DFT results

PtPd4Cu3 (Pmmm) / GGA-PBEsol / Debye temperature (elastic): 316.6 K
tetragonal CdN2Ti (No. 122) / GGA-PBEsol / Debye temperature (elastic): 397.4 K
orthorhombic Al3As3Ga4N4 (No. 44) / MACE-MPA-0 (machine-learned potential) (remark: doubtful: it relaxed to a cell whose proportions differ from the given one's by over 8%) / Debye temperature (elastic): 371.6 K
orthorhombic Cl3GeRb (No. 63) / PET-MAD-S 1.6 (machine-learned potential) / Debye temperature (elastic): 214.2 K
monoclinic Lu2O7Si2 (No. 12) / r2SCAN meta-GGA / Debye temperature (elastic): 473.4 K
rhombohedral Al3AsIn2Sb4 (No. 160) / r2SCAN meta-GGA / Debye temperature (elastic): 262.9 K
CoMn2NbO6 (P1) / GGA-PBEsol / Debye temperature (elastic): 440.1 K
tetragonal Br2Cl4Cs2S (No. 139) / GGA-PBEsol / Debye temperature (elastic): 144.0 K
RbK3I4 (Cmmm), on the lattice of RbTl3I4 / r2SCAN meta-GGA / Debye temperature (elastic): 131.5 K
CaHgAs (C2/m) / r2SCAN meta-GGA / Debye temperature (elastic): 207.1 K
orthorhombic CoIr2Ta (No. 40) / GGA-PBEsol / Debye temperature (elastic): 420.0 K
rhombohedral Al2Mg3O6 (No. 160) / GGA-PBEsol / Debye temperature (elastic): 629.0 K
Pd8AgAu (P2/m), on the lattice of Cu8AgAu / GGA-PBEsol / Debye temperature (elastic): 369.6 K
tetragonal InNb2 (No. 139) / HSE06 hybrid DFT / Debye temperature (elastic): 390.5 K
tetragonal Al2CdZr (No. 123) / HSEsol+SOC / Debye temperature (elastic): 446.9 K
LuTaO4 (Cmc21) / GGA-PBEsol / Debye temperature (elastic): 381.8 K